Calculated properties

tetragonal manganese chromium iodide MnCrI5 (I-4, No. 82) / r2SCAN+U / net moment: 1.1 μB/atom
hexagonal Lu3PdPt2Sn3 intermetallic (P-62m, No. 189) / DFT (r2SCAN) / net moment: 0.0 μB/atom
cubic Y3UOs4 intermetallic (Im-3m, No. 229) / DFT (r2SCAN) / net moment: 0.0 μB/atom
orthorhombic LiBF4 (Cmcm, No. 63) / hybrid DFT (HSE06) / net moment: 0.0 μB/atom
tetragonal Tb4AsTe3 (I4/mmm, No. 139) / r2SCAN+rVV10 (remark: 4f moments left out) / net moment: 0.0 μB/atom
cubic VOs intermetallic (Pm-3m, No. 221) / DFT (PBE) / net moment: 0.1 μB/atom
NaZn2InSn (P4/nmm) / DFT (r2SCAN) / net moment: 0.0 μB/atom
orthorhombic lithium manganese oxide LiMn2O3 (Cmc21, No. 36) / DFT (r2SCAN) / net moment: 0.0 μB/atom